Simulation summary

Task: estimate the PBE+D3(BJ) result for a chlorine atom occupying a selenium lattice site in NbSSe (space group P-6m2) (substituted fraction x = 1/8).
Answer: lattice constant a 3.350 Å, lattice constant c 12.27 Å, mean distance from the doped site to its 3 nearest neighbours 2.560 Å and change in volume per atom -0.204 %

Q: What does r²SCAN give for Ti5MoN6 (space group C2/m)?
A: The lattice constant a is 9.497 Å, the lattice constant b is 4.257 Å, the lattice constant c is 6.020 Å, the density is 6.033 g/cm³, the mean distance to the nearest neighbour is 2.097 Å and the β of the conventional cell is 108.5 °.